C54 TiSi2 (space group Fddd), H migration by the interstitial mechanism, path: the lowest for long-range travel along one line
functional: r2SCAN
remark: a rival form or path lies close; not checked against measurements
migration volume (positive if pressure raises the barrier): 1.0 Å³
strain derivative of the migration barrier for biaxial strain in the (001) plane (tensile positive): -32 meV/%
strain derivative of the migration barrier for uniaxial stress along [100] (tensile strain positive): -25 meV/%

Ta (space group Im-3m, No. 229), diffusion of interstitial O, path: the lowest for long-range travel
functional: RPBE
remark: the same calculation in PBEsol missed its lab check
migration volume (positive if pressure raises the barrier): 3.1 Å³
rate of change of the diffusion barrier with equibiaxial tensile strain in the (110) plane, lowest value over orientations: -44 meV/%
strain derivative of the migration barrier for biaxial strain in the (110) plane (tensile positive), maximum over orientations: -21 meV/%
lowest (signed) strain coefficient of the migration energy among orientations, under uniaxial tension along [100]: -19 meV/%
maximum strain derivative of the migration barrier over orientations, uniaxial stress along [100] (tensile strain positive): 12 meV/%

zinc-blende GaAs (space group F-43m), B migration by the vacancy mechanism, path: the lowest for long-range travel, on Ga's site, paired with a vacancy of Ga, charge -3
functional: HSE06
remark: the same calculation in r2SCAN missed its lab check
migration volume (positive if pressure raises the barrier): 13.0 Å³
rate of change of the diffusion barrier with equibiaxial tensile strain in the (001) plane, lowest value over orientations: -87 meV/%
strain derivative of the migration barrier for biaxial strain in the (001) plane (tensile positive), maximum over orientations: -45 meV/%
lowest (signed) strain coefficient of the migration energy among orientations, under uniaxial tension along [110]: -84 meV/%
maximum strain derivative of the migration barrier over orientations, uniaxial stress along [110] (tensile strain positive): -2 meV/%

wurtzite AlN (space group P63mc), Y migration by the vacancy mechanism, path: the lowest for long-range travel within one plane, on Al's site, paired with a vacancy of Al, charge -3
functional: HSE06
remark: a rival form or path lies close; not checked against measurements
migration volume (positive if pressure raises the barrier): -0.2 Å³
strain derivative of the migration barrier for biaxial strain in the (001) plane (tensile positive): 206 meV/%
lowest (signed) strain coefficient of the migration energy among orientations, under uniaxial tension along [100]: 6 meV/%
maximum strain derivative of the migration barrier over orientations, uniaxial stress along [100] (tensile strain positive): 180 meV/%

Mo (space group Im-3m), In migration by the vacancy mechanism, path: the lowest for long-range travel, on Mo's site, paired with a vacancy of Mo
functional: r2SCAN
remark: the same calculation in PBEsol missed its lab check
migration volume (positive if pressure raises the barrier): 0.4 Å³
rate of change of the diffusion barrier with equibiaxial tensile strain in the (110) plane, lowest value over orientations: -60 meV/%
strain derivative of the migration barrier for biaxial strain in the (110) plane (tensile positive), maximum over orientations: 60 meV/%
lowest (signed) strain coefficient of the migration energy among orientations, under uniaxial tension along [100]: -8 meV/%
maximum strain derivative of the migration barrier over orientations, uniaxial stress along [100] (tensile strain positive): 6 meV/%

HfZrO4 (space group Pc), Co migration by the interstitial mechanism, an ordered alloy, path: the lowest for long-range travel along one line, charge +3
functional: PBEsol
remark: a change of spin could lower the barrier; a rival form or path lies close; not checked against measurements
migration volume (positive if pressure raises the barrier): 0.1 Å³

diamond (C), diffusion of interstitial Hf, path: the lowest for long-range travel, charge 0
functional: r2SCAN
remark: a rival form or path lies close; this method missed its lab check
migration volume (positive if pressure raises the barrier): 1.5 Å³
rate of change of the diffusion barrier with equibiaxial tensile strain in the (001) plane, lowest value over orientations: -103 meV/%
strain derivative of the migration barrier for biaxial strain in the (001) plane (tensile positive), maximum over orientations: -17 meV/%
lowest (signed) strain coefficient of the migration energy among orientations, under uniaxial tension along [110]: -473 meV/%
maximum strain derivative of the migration barrier over orientations, uniaxial stress along [110] (tensile strain positive): 456 meV/%

Nb (space group Im-3m, No. 229), diffusion of interstitial H, path: the lowest for long-range travel
functional: RPBE
remark: an unconfirmed saddle; the same calculation in PBEsol missed its lab check
migration volume (positive if pressure raises the barrier): 0.1 Å³
rate of change of the diffusion barrier with equibiaxial tensile strain in the (110) plane, lowest value over orientations: -39 meV/%
strain derivative of the migration barrier for biaxial strain in the (110) plane (tensile positive), maximum over orientations: 10 meV/%
lowest (signed) strain coefficient of the migration energy among orientations, under uniaxial tension along [100]: -23 meV/%
maximum strain derivative of the migration barrier over orientations, uniaxial stress along [100] (tensile strain positive): 11 meV/%

beta-Si3N4 (space group P63/m), S migration by the interstitial mechanism, path: the lowest for long-range travel along one line, charge -2
functional: HSE06
remark: a rival form or path lies close; not checked against measurements
migration volume (positive if pressure raises the barrier): -0.1 Å³
strain derivative of the migration barrier for biaxial strain in the (001) plane (tensile positive): -5 meV/%
lowest (signed) strain coefficient of the migration energy among orientations, under uniaxial tension along [100]: -37 meV/%
maximum strain derivative of the migration barrier over orientations, uniaxial stress along [100] (tensile strain positive): 30 meV/%

hcp Ru (space group P63/mmc, No. 194), diffusion of interstitial O, path: the lowest for long-range travel along one line
functional: r2SCAN
remark: the same calculation in PBEsol missed its lab check
migration volume (positive if pressure raises the barrier): 0.2 Å³
strain derivative of the migration barrier for biaxial strain in the (001) plane (tensile positive): -303 meV/%
strain derivative of the migration barrier for uniaxial stress along [100] (tensile strain positive): -112 meV/%

Cu (space group Fm-3m), H migration by the interstitial mechanism, path: the lowest for long-range travel
functional: PBEsol
remark: this method missed its lab check
migration volume (positive if pressure raises the barrier): 1.3 Å³
rate of change of the diffusion barrier with equibiaxial tensile strain in the (111) plane, lowest value over orientations: -48 meV/%
strain derivative of the migration barrier for biaxial strain in the (111) plane (tensile positive), maximum over orientations: -7 meV/%
strain derivative of the migration barrier for uniaxial stress along [100] (tensile strain positive): -2 meV/%

3C-SiC (space group F-43m), P migration by the interstitial mechanism, path: the lowest for long-range travel, charge +1
functional: HSE06
remark: a change of spin could lower the barrier; a rival form or path lies close; not checked against measurements
migration volume (positive if pressure raises the barrier): -6.0 Å³
rate of change of the diffusion barrier with equibiaxial tensile strain in the (001) plane, lowest value over orientations: 54 meV/%
strain derivative of the migration barrier for biaxial strain in the (001) plane (tensile positive), maximum over orientations: 168 meV/%
lowest (signed) strain coefficient of the migration energy among orientations, under uniaxial tension along [110]: -38 meV/%
maximum strain derivative of the migration barrier over orientations, uniaxial stress along [110] (tensile strain positive): 157 meV/%